Calculated properties

## ordered MgTe₀.₇₅Se₀.₂₅ (#221)
r2SCAN results
volume: 25.0 Å^3/atom

## wurtsalt ZnZrN2 (P3m1)
r2SCAN results
theoretical density: 6.24 g/cm^3
decomposition energy (negative if stable): -57 meV/atom
energy of cohesion: 5.31 eV atom⁻¹

## Cu₂SnTe₂S (#36)
r2SCAN results
volume: 25.6 Å^3/atom

## MnNi₇(110) (#225)
r2SCAN results
vacuum work function: 4.45 eV

## HfPdAl(101) (#38)
r2SCAN results
surface energy σ: 1.99 J/m^2

## POClF₂(301) (#62)
r2SCAN+rVV10 results
surface energy σ: 0.15 J/m^2

## NbRhSn (#216)
the relaxation of a second structure type (r2SCAN) results
DFT band gap in the ZrBeSi-type structure: 0.00 eV

## Y2Co2SiC (Immm)
r2SCAN results
theoretical density: 5.63 g/cm^3
decomposition energy (negative if stable): 0 meV/atom
energy of cohesion: 5.54 eV atom⁻¹
DOS at EF: 0.18 per eV per atom